DFT results

[transition-state theory on optB88-vdW//r2SCAN+rVV10] a-SiO2 (4.1 OH/nm²), reaction O-H* + SiH3(nBu) → O-SiH2(nBu)* + H2 (SiH3(nBu) = butylsilane), 1.45 nm² cell, gas at 10 Pa (remark: not checked against measurements; one patch of a glass that a learned potential made; the slab has a lower form): log10(k_des/s⁻¹) of the gaseous product at 250 °C = 12.2
[transition-state theory on r2SCAN+rVV10] amorphous HfO2 with 6.7 OH per nm², reaction C6H12BO3* + H* → C6H13BO3 at a full inhibitor layer of pinacolborane (bound by HBpin + H* → BC6H12O2* + H2; 3.3 per nm²), 1.19 nm² cell (remark: this method missed its lab check on layers' densities and losses; one patch of a glass that a learned potential made): log10(k_des/s⁻¹) of the gaseous product at 250 °C = 4.9